PBEsol run on Y4BSeS2 [Imma], Imma order with 62% unlike pairs finished: formation energy from the elements = -1.62 eV per atom
PET-OMat-S (machine-learned potential) run on Ag7Cu [R-3m], -1% biaxial strain in the (0001) plane finished: E_strained − E_unstrained = 1.596 meV atom⁻¹, direction-averaged in-plane stress σ_ip (positive for tension) = -1.538 GPa
SG4 run on Ba2BiHfO6 [P-1], (010) in-plane biaxial strain of -2.4% finished: computed E_g = 0.00 eV
r2SCAN+D3(BJ) run on PtSe6SnTi [P3m1], +2% axial strain along [1-100] at fixed cross-section finished: average nearest-neighbor distance = 2.595 Å, d_min(Ti–first shell) = 2.588 Å, distance from Ti to its farthest first-shell neighbor = 2.617 Å